Simulation summary

thorium brannerite (ThTi2O6) / HSE06 with spin-orbit coupling / HSE06 direct–fundamental gap difference including SOC: 0.23 eV / Eg(HSE06) − Eg(HSE06+SOC): 0.07 eV
monoclinic Sc3TeS (P21/m) / HSE / calculated energy gap: 0.00 eV
AgGaS2 (P3m1) / HSE06 with spin-orbit coupling / HSE06 direct–fundamental gap difference including SOC: 0.31 eV / Eg(HSE06) − Eg(HSE06+SOC): 0.01 eV
monoclinic Sr8LuMn15Sb16 (Cm) / r²SCAN+rVV10 (remark: the magnetic order is undecided) / largest atom-resolved magnetic moment: 4.29 μB / Js: 0.05 T / absolute spin polarisation at the Fermi level: 32 % / FM stabilisation energy against the most favourable competing order: -194 meV per magnetic atom
BeSnP2 (I-42d), V on Sn's site / the study of a defect (r²SCAN, against HSE06's band edges) / defect formation enthalpy at mid-gap EF under the growth conditions most favourable to the defect: 1.52 eV
tetragonal CuHg2GaSe4 (I-42m) / r²SCAN / calculated energy gap: 0.00 eV
hexagonal Nb2ReMn3 (P63/mmc) / r²SCAN / volume per atom: 14.8 Å3/atom
tetragonal SrTe2S (P-421m) / r²SCAN+rVV10 / volume per atom: 30.4 Å3/atom